Computed values

GdPd4 [I4/m] / r²SCAN / ΔH_f: -0.62 eV per atom
Y2Co15Cu2 [R-3m], pair: Co Cu / PET-OMATPES, in a cluster expansion on structures that the potential relaxed and DFT didn't / chemical ordering energy from a cluster expansion fitted to a machine-learning potential: 2 meV atom⁻¹
Pd2Be [I4/mmm] / r²SCAN / ΔH_f: -0.50 eV per atom
K4Mn3Br12 [I4/m] / r²SCAN / calculated smallest valence-to-conduction band separation at the same k-point: 0.27 eV
K3CoO4 [I-42m] / r2SCAN+rVV10 / maximum local magnetic moment: 2.25 Bohr magnetons / magnetization: 0.00 T / min(E_non-FM) − E_FM: -2 meV per magnetic atom
Au [Fm-3m] / r²SCAN / ΔH_f: 0.00 eV per atom
PbMn2O3(CO3) [P1] / r2SCAN+rVV10 / calculated E_gap: 1.02 eV
Mn2CoSn2 [Ibam] / r²SCAN / mass density: 7.27 g/cm3 / atomization energy per atom: 3.53 eV per atom / density of states at the Fermi level: 0.366 per eV per atom